otherwise H-covered Si(001)-2×1, band of the symmetric As-H stretch of AsH2 bonded to Ge (one mode per cell) at the reacting site after the step AsH3(g) → AsH2* + H* (at the two atoms of one dimer (bare Ge and bare Ge)), 2.4 nm² cell by GGA-PBEsol (remark: not checked against measurements; the product may have lower forms; rough, from few k-points) -> infrared intensity per cell, sum of the two in-plane polarizations 49 km/mol
amorphous SiO2 with 4.1 OH per nm², band of the skeletal bend at CH bonded to two C and Hf (the lower in wavenumber of 2 such; 2 modes per cell) at the reacting site before the step O-H* + O-Hf(C5H5)(NMe2)2* → (O)2Hf(C5H5)(NMe2)* + HNMe2 (earlier: HfCp(NMe2)3 binds at O-H and loses NMe2 as HNMe2), 1.5 nm² cell by GGA-PBEsol (remark: not checked against measurements; one small patch, and a learned potential made the glass) -> IR band intensity per simulation cell (electric field along the surface normal) 0.1 km/mol